Computed values

orthorhombic AgInSn2 in Pmm2, no. 25
functional: GGA-PBEsol
Fermi-surface average of vF: 9.028 10⁵ m/s

NiAs-type ScTe in P63/mmc, +2% uniaxial strain along [1-100], other dimensions held
functional: DFT-LDA
remark: doubtful
Fermi-surface average of vF: 3.061 10⁵ m/s

Pt2AgZn in P4/mmm, at 6 GPa
functional: vdW-DF2
remark: doubtful
Fermi-surface average of vF: 8.803 10⁵ m/s

tetragonal Zr2AgAl in P4/mmm, no. 123, [110] axis strained uniaxially by +1.5%
functional: HSE06 hybrid DFT
Fermi-surface average of vF: 4.305 10⁵ m/s
E(ε) − E(0): 0.966 meV atom⁻¹
uniaxial stress (+ tensile, − compressive): 1.411 GPa

tetragonal ZrSe in P4/nmm, no. 129, cell parameters taken from ZrS
functional: optB88-vdW
remark: doubtful
Fermi-surface average of vF: 4.108 10⁵ m/s

InZn2 in I4/mmm
functional: r2SCAN+SOC
remark: doubtful
Fermi-surface average of vF: 15.44 10⁵ m/s

tetragonal MgPt2In in P4/mmm, no. 123
functional: DFT-LDA
remark: doubtful
Fermi-surface average of vF: 9.616 10⁵ m/s

tetragonal TaNb2Al in P4/mmm, no. 123
functional: r2SCAN meta-GGA
remark: doubtful
Fermi-surface average of vF: 3.231 10⁵ m/s